DFT results

Q: What does ωB97X-D3(BJ) give for the gas-phase ligand-exchange reaction RhF$_{6}$ + Zn(C$_{2}$H$_{5}$)$_{2}$ → Rh(C$_{2}$H$_{5}$)F$_{5}$ + Zn(C$_{2}$H$_{5}$)F (remark: a species has a lower, rearranged form; a species is a high-lying quartet, not what would really form)?
A: The ΔS$_{r}$(T = 298 K, P = 1 bar) is 33.3 J/(mol K) and the vibrational zero-point term in Δ$_{r}$H is -4.7 kJ/mol.